Simulation summary

The etch step (*N)2(*NH)SiF + HF(g) → (*N)(*NH)SiF2 + *NH (HF breaking the Si-N back bond (to *N)) on amorphous Si3N4 with 4.3 F and 4.3 NH per nm² (at the Si that starts bonded to F at 1.59, N at 1.69, N at 1.80 and N at 1.84 Å, whose 1.80 Å bond breaks, 1.16 nm² cell) was studied in HSE06-D3(BJ)//r²SCAN+rVV10 (remark: r2SCAN+rVV10 missed its lab check on barriers; its edge-sharing tetrahedra may be unusually reactive; one patch of a glass that a learned potential made; one site of one small amorphous model; the surface is metastable, as it has a lower form), where its activation barrier (from the adsorbed state) equals 1.29 eV and its transition-state energy (relative to the separated reactants) equals 0.82 eV.
Within r²SCAN+rVV10, the reaction I* + H* → HI(g) (recombinative desorption) at two top atoms that face each other across a trough (Si-I and Ge-H) on H-terminated Si(110) except at the reaction site (1.25 nm² cell) (remark: this method missed its lab check on barriers; no saddle was found) is found to have an activation barrier of 2.89 eV.
Within r²SCAN+rVV10, the reaction O-H* + Zr(MeCp)2Me(OMe) → O-Zr(MeCp)2(OMe)* + CH4 (first ligand exchange) on hydroxylated α-Al2O3(0001), with 15.3 bridging OH per nm² (1.37 nm² cell) (remark: this method missed its lab check on barriers; a higher saddle may lie on the way; a lower path may exist; crowded by its periodic images) is found to have an activation barrier (from the adsorbed state) of 1.62 eV, a transition-state energy (relative to the separated reactants) of 0.61 eV, a reverse barrier (from the adsorbed products) of 2.66 eV and an overall barrier (largest rise from any state to a later one, desorption included) of 1.62 eV.
Within RPBE//r²SCAN+rVV10, the ligand transfer F* + Ga(NMe2)3 → NMe2* + GaF(NMe2)2, which hands NMe2 to a top Si atom (originally bonded to 3 O and 1 F) on amorphous SiO<sub>2</sub> with 4.1 F/nm² (1.45 nm² cell) (remark: r2SCAN+rVV10 missed its lab check on barriers; a lower path may exist; one patch of a glass that a learned potential made; the saddle may be that of another motion; the surface is metastable, as it has a lower form) is found to have an activation barrier (from an intermediate) of 0.88 eV, a transition-state energy (relative to the separated reactants) of 1.27 eV and a reverse barrier (from the adsorbed state) of 0.53 eV.
Within HSE06-D3(BJ)//r²SCAN+rVV10, the etch step F(g) → F (on the site's own Si), with the surface's Ge-Si (the named bond) parted (the first reaction of F• near the Si-Ge back bond of (*Ge)2(*SiF)SiF; Ge in place of two of the site's Si neighbours) on Si(100)-(2×1) surface with every surface dimer terminated by one F per atom (1.18 nm² cell) (remark: this method missed its lab check on barriers; a barrierless path may exist; a lower path may exist; another bond may react more easily; semilocal DFT tends to lower or remove radicals' barriers; the etchant has already bound at the start; the path was followed in a higher electronic state; the saddle may be that of another motion) is found to have an activation barrier (from the start of the path) of 0.30 eV and a transition-state energy (relative to the separated reactants) of -2.13 eV.
Within r²SCAN+rVV10, the etch step (*Ge)2(*GeH)Ge• + CF4(g) → (*Ge)2(*GeH)GeF + CF3(g) (the dangling bond taking F from CF4) on (100) germanium with a 2×1 dimer reconstruction and every dimer atom singly H-terminated (1.28 nm² cell) (remark: this method missed its lab check on barriers; semilocal DFT tends to lower or remove radicals' barriers) is found to have an activation barrier (from the adsorbed state) of 1.54 eV, a transition-state energy (relative to the separated reactants) of 1.35 eV, a reverse barrier (from the adsorbed products) of 0.85 eV and an overall barrier (largest rise from any state to a later one, desorption included) of 1.54 eV.
Within HSE06-D3(BJ)//r²SCAN+rVV10, the etch step NF3(g) → 2 F (each on 1 Hf) + NF (on 1 O), with the surface's Hf-O parted (NF3 breaking its N-F bond) on bare amorphous HfO2 (1.19 nm² cell) (remark: not checked against measurements; one patch of a glass that a learned potential made) is found to have an activation barrier (from the adsorbed state) of 0.36 eV, a transition-state energy (relative to the separated reactants) of -0.11 eV, a reverse barrier of 4.74 eV and an overall barrier (largest rise from any state to a later one) of 0.36 eV.